tetragonal B2NP (P-4m2), silicon atom occupying a nitrogen lattice site (SiN), 1 out of 16
functional: DFT (r2SCAN)
lattice constant a: 2.924 Å
lattice constant c: 8.257 Å
mean distance from the doped site to its 4 nearest neighbours: 1.954 Å
change in volume per atom: 2.450 %

orthorhombic Rh5V3 (Amm2), neutral missing rhodium atom (Va_Rh) (site 2 of 3), 32 atoms/cell
functional: DFT (r2SCAN)
remark: doubtful: the cells may be in different spin or electronic states, so their differences needn't come from the stated change
density of states within about 0.4 eV of the Fermi level: 0.850 states/eV per atom
net spin moment of the cell: 10.85 μB

monoclinic Ti7HfN8 (C2/m), vanadium atom occupying a titanium lattice site (site 4 of 4), 1 out of 21
functional: hybrid DFT (HSE06)
remark: doubtful: the cells may differ in a second way, such as a distortion that only some of them made, so their differences needn't come from the stated change
density of states within about 0.4 eV of the Fermi level: 0.303 states/eV per atom

(110)-oriented tetragonal AlFe2W surface (P4/mmm), slab thickness = 16.1 Å
functional: SevenNet-0 (machine-learned potential)
surface energy: 2.14 J/m2

monoclinic ZnCd2BeTe4 (Cm)
functional: hybrid DFT (HSE06)
hole mass (harmonic mean over directions): 0.306 m_e

rhombohedral Bi2ScLaO6 (R3), silicon atom occupying a bismuth lattice site (SiBi) (site 2 of 2), 1 out of 6
functional: N12-SX
remark: doubtful
net spin moment of the cell: 0.500 μB
largest spin moment on one atom: 0.028 μB

triclinic NaTePO5 (P-1), nitrogen atom occupying an oxygen lattice site (NO) (site 5 of 5), 1 out of 20
functional: r2SCAN0
calculated gap between filled and empty levels: 3.307 eV
net spin moment of the cell: 1 μB
largest spin moment on one atom: 0.580 μB

monoclinic Ni6Pt2Fe (C2/m)
functional: optPBE-vdW
density of states within about 0.2 eV of the Fermi level: 1.193 states/eV per atom
spin polarisation near the Fermi level: -53.27 %
largest spin moment on one atom: 2.831 μB

monoclinic Ba2GeO2Te2 (P21/m)
functional: DFT-PBEsol
remark: doubtful
hole mass (harmonic mean over directions): 0.744 m_e

rhombohedral La2O3 (R-3c)
functional: DFT (r2SCAN)
shear modulus (Hill average): 41.91 GPa
Young's modulus (Hill average): 111.2 GPa
elastic constant C11: 212.7 GPa
elastic constant C12: 121.2 GPa
elastic constant C13: 70.38 GPa
elastic constant C33: 105.9 GPa

scheelite-type BaWO4 (I41/a), Se substituting for O, 3.12% Se
functional: hybrid DFT (HSE06)
calculated widest gap near the Fermi level: 4.326 eV
calculated gap between filled and empty levels: 4.326 eV

monoclinic Pb8S5Se3 (Cm)
functional: SevenNet-0 (machine-learned potential)
formation energy: -0.55 eV/atom

(001)-oriented orthorhombic MoV2Ge6 surface (C222), slab thickness = 13.2 Å
functional: DFT-PBEsol
surface energy: 1.65 J/m2

triclinic Y6As2SbBi3 (P-1), calcium atom occupying an yttrium lattice site (CaY) (next to 3 As and 3 Bi), 1 out of 18
functional: DFT (r2SCAN)
lattice constant a: 4.330 Å
lattice constant b: 8.727 Å
lattice constant c: 9.729 Å
mean distance from the doped site to its 6 nearest neighbours: 3.116 Å
change in volume per atom: 0.454 %

tetragonal CoIrFe4Si2 (P-4m2), aluminum atom occupying a silicon lattice site (AlSi), 1 out of 8
functional: DFT-PBEsol
lattice constant a: 3.997 Å
lattice constant c: 5.659 Å
mean distance from the doped site to its 14 nearest neighbours: 2.627 Å
change in volume per atom: 0.507 %

tetragonal GaZnNi (P42/mmc), iron atom occupying a nickel lattice site (FeNi), 25% Fe doping
functional: MS-PBEl
density of states within about 0.4 eV of the Fermi level: 0.399 states/eV per atom